1. cubic ScRu3C (space group Pm-3m, no. 221): r²SCAN mean on site force constant (Sc) 121 N/m, mean on site force constant (Ru) 213 N/m, mean on site force constant (C) 271 N/m
2. rock-salt rubidium fluoride: r²SCAN mean on site force constant (Rb) 43 N/m, mean on site force constant (F) 36 N/m
3. TmOI (space group P4/nmm): r²SCAN+rVV10 mean on site force constant (Tm) 220 N/m, mean on site force constant (O) 209 N/m, mean on site force constant (I) 57 N/m
4. Nb2O5 (space group P21/m): r²SCAN+rVV10 mean on site force constant (Nb) 559 N/m, mean on site force constant (O) 244 N/m
5. rhombohedral Tl2Zr3OF12 (space group R-3m, no. 166): r²SCAN mean on site force constant (Tl) 34 N/m, mean on site force constant (Zr) 409 N/m, mean on site force constant (O) 265 N/m, mean on site force constant (F) 117 N/m
6. orthorhombic lithium magnesium nitride (space group Pnma, no. 62): r²SCAN mean on site force constant (Li) 84 N/m, mean on site force constant (Mg) 187 N/m, mean on site force constant (N) 181 N/m
7. NbPt2 (space group Immm): r²SCAN mean on site force constant (Nb) 182 N/m, mean on site force constant (Pt) 175 N/m
8. tetragonal BaCaSn (space group P4/nmm, no. 129): r²SCAN mean on site force constant (Ba) 37 N/m, mean on site force constant (Ca) 63 N/m, mean on site force constant (Sn) 60 N/m
9. MnGa2AlS6 (space group C2/c): r²SCAN mean on site force constant (Mn) 136 N/m, mean on site force constant (Ga) 174 N/m, mean on site force constant (Al) 127 N/m, mean on site force constant (S) 145 N/m
10. monoclinic Mg5VO6 (space group C2/m, no. 12): r²SCAN+U mean on site force constant (Mg) 185 N/m, mean on site force constant (V) 282 N/m, mean on site force constant (O) 197 N/m
11. monoclinic C4H6Mn2O6 (space group P21/c, no. 14): r²SCAN+U+rVV10 mean on site force constant (Mn) 146 N/m, mean on site force constant (H) 242 N/m, mean on site force constant (C) 834 N/m, mean on site force constant (O) 393 N/m
12. T′-La2CuO4 (space group I4/mmm): r²SCAN mean on site force constant (La) 212 N/m, mean on site force constant (Cu) 162 N/m, mean on site force constant (O) 126 N/m
13. CaBe2P2 (space group P-3m1): r²SCAN mean on site force constant (Ca) 103 N/m, mean on site force constant (Be) 98 N/m, mean on site force constant (P) 166 N/m
14. cubic Si3As4 (space group P-43m, no. 215): r²SCAN mean on site force constant (Si) 190 N/m, mean on site force constant (As) 157 N/m
15. RbZn4P3 (space group P4/mmm): r²SCAN mean on site force constant (Rb) 23 N/m, mean on site force constant (Zn) 78 N/m, mean on site force constant (P) 123 N/m
16. black P (space group Cmce): r²SCAN+rVV10 mean on site force constant (P) 193 N/m
17. monoclinic Ba2VO(PO4)2 (space group C2/c, no. 15): r²SCAN+U mean on site force constant (Ba) 87 N/m, mean on site force constant (V) 579 N/m, mean on site force constant (P) 1000 N/m, mean on site force constant (O) 322 N/m
18. CuBS2 (space group P21): r²SCAN mean on site force constant (Cu) 79 N/m, mean on site force constant (B) 264 N/m, mean on site force constant (S) 224 N/m
19. triclinic cobalt pyroborate (space group P-1, no. 2): r²SCAN+U mean on site force constant (Co) 173 N/m, mean on site force constant (B) 620 N/m, mean on site force constant (O) 357 N/m
20. tetragonal CuAlGeS4 (space group I-4, no. 82): r²SCAN mean on site force constant (Cu) 63 N/m, mean on site force constant (Al) 203 N/m, mean on site force constant (Ge) 248 N/m, mean on site force constant (S) 160 N/m
21. monoclinic PrY3S6 (space group P21/m, no. 11): r²SCAN mean on site force constant (Pr) 116 N/m, mean on site force constant (Y) 135 N/m, mean on site force constant (S) 107 N/m
22. 2H-niobium diselenide: r²SCAN+rVV10 mean on site force constant (Nb) 242 N/m, mean on site force constant (Se) 146 N/m
23. trigonal GaSiO3 (space group P-31m, no. 162): r²SCAN mean on site force constant (Ga) 270 N/m, mean on site force constant (Si) 528 N/m, mean on site force constant (O) 337 N/m
24. MgZn2N2 (space group P-3m1): r²SCAN mean on site force constant (Mg) 101 N/m, mean on site force constant (Zn) 160 N/m, mean on site force constant (N) 180 N/m